Computed values

Crystal  System  Method  Remark  ¹¹⁵In Fermi contact hyperfine coupling [MHz]  Principal ¹¹⁵In hyperfine coupling constant of least magnitude [MHz]  ¹¹⁵In HFCC (intermediate-magnitude principal component) [MHz]  Largest-magnitude eigenvalue of the In-115 hyperfine matrix [MHz]
a-InGaZnO₄ at a low density of 5.24 g/cm³  In atom (neighbours O at 2.14, 2.16, 2.19, 2.22, 2.23 and 2.36 Å; nearest metal Ga at 3.00 Å; 4.99 Å from the defect) at an O vacancy (charge +1; the missing O was bonded to 1 In and 2 Zn; nearest metals Zn at 2.1 Å, Zn at 2.2 Å, In at 2.2 Å, Zn at 3.5 Å and In at 5.0 Å)  LAK on r2SCAN geometries  not checked against measurements; a learned potential made the glass; the isotropic part lacks core polarization; this form is never the stable one in HSE06  261  256  257  270